Computed values

Hg3W10Si16 (space group I4/mmm, #139) / r2SCAN+rVV10 / calculated E_gap: 0.00 eV